Calculated properties

- Al2InNP2 (space group No. 156): PET-OMat-S (machine-learned potential) bulk modulus 83 GPa
- Pd2Cu7Sn3 (space group Imm2): r²SCAN+rVV10 density of states within about 0.4 eV of the Fermi level 0.300 states/eV per atom
- InTlPt4Hf4Sb2 (space group No. 82): HSE06 computed smallest direct gap 1.179 eV, median energy of the optical transitions 3.992 eV
- Cs2RhCl5 (space group P4/mmm): WC (remark: doubtful) spin polarisation near the Fermi level -19.31 %
- W3TaSe8 (space group No. 187), +1.6% biaxial strain in (0001), no Poisson relaxation: GFN1-xTB (tight binding) density of states within about 0.4 eV of the Fermi level 0.301 states/eV per atom, energy relative to the unstrained cell 5.488 meV/atom, mean in-plane stress, positive in tension 2.919 GPa
- Al3NiPt2Zr2Hf (space group No. 46): PBEsol density of states within about 0.4 eV of the Fermi level 0.436 states/eV per atom
- SiGe (space group Pmma): PBEsol volume 21.4 Å³ per atom
- BiSnIn (space group No. 62), (010) in-plane biaxial strain of +1%: OFR2 density of states within about 0.4 eV of the Fermi level 0.554 states/eV per atom